Simulation summary

With DFT-PBEsol, we obtain for ordered Sn0.5Ge0.5Se in Pm (+2.4% shear deformation between [001] and [010]) an elastic strain energy of 0.573 meV per atom and a shear stress component of 0.305 GPa.
Calculations on epsilon1-Cu3Ge in Pmmn (+3.6% shear strain between [001] and [100]) with PET-OMat-S (machine-learned potential) yield an elastic strain energy of 2.297 meV per atom and a shear stress component of 1.619 GPa.
With SevenNet-0 (machine-learned potential), we obtain for ZnN2O6 in Pa-3 ((110) plane strained biaxially by -1.5%) an elastic strain energy of 1.075 meV per atom and an average in-plane stress (tensile positive) of -0.925 GPa.
Calculations on cubic BaZrO3 in Pm-3m (ε_[111] = -2.4%, uniaxial) with rigid-ion Morse (force field) yield an elastic strain energy of 5.825 meV per atom and a stress along the uniaxial loading direction (positive for tension) of -5.232 GPa.